* Cs2I4Ra (C2/m, No. 12): r2SCAN+rVV10 average electron effective mass 0.60 m0
* Cl2FRbV (P4/mmm, No. 123): r2SCAN+U average electron effective mass 1.70 m0
* Ba2Cd2O2TeS (P3m1): r2SCAN+rVV10 average electron effective mass 0.30 m0
* KNbO8P2 (C2/c, No. 15): r²SCAN average electron effective mass 2.40 m0
* CeLaMo2O8 (I-4, No. 82): r2SCAN+U average electron effective mass 3.30 m0
* CdFrP (P4/nmm, No. 129): r2SCAN+rVV10 average electron effective mass 0.28 m0
* SbSe3Tl3 (P213, No. 198): r2SCAN+rVV10 average electron effective mass 0.64 m0
* O8S2Si (C2/m, No. 12): r2SCAN+rVV10 average electron effective mass 0.69 m0
* BaCr2FeO8 (P-1, No. 2): r2SCAN+U average electron effective mass 16.00 m0
* Na3PuSc2Te6 (C2/m, No. 12): r2SCAN+rVV10 average electron effective mass 11.00 m0
* C10H11N3O (Cc): r2SCAN+rVV10 average electron effective mass 6.30 m0
* příbramite (CuSbSe2) (Pnma, No. 62): r2SCAN+rVV10 average electron effective mass 0.50 m0
* F7SmSn (P21/c, No. 14): r²SCAN average electron effective mass 0.85 m0
* CeCoPa2O8 (P2/m): r2SCAN+U average electron effective mass 11.00 m0
* AlGd3O6 (Cmc21, No. 36): r²SCAN average electron effective mass 2.90 m0
* BrGaHgS (P3m1, No. 156): r2SCAN+rVV10 average electron effective mass 0.24 m0